First-principles data

formula & theory & remark & p-type barrier height [eV] \\
\hline
NiZn on top of Al2O3 & r²SCAN with HSE06 band edges & a learned potential made the glass; doubtful & 4.57 \\
TiV on top of Al2O3 & r²SCAN with HSE06 band edges & a learned potential made the glass; doubtful & 4.68 \\
CdNi on top of HfSiO4 & r²SCAN with HSE06 band edges & a learned potential made the glass; doubtful & 4.79 \\
Ti3Be on amorphous Al2O3 & r²SCAN with HSE06 band edges & a learned potential made the glass; doubtful & 4.51 \\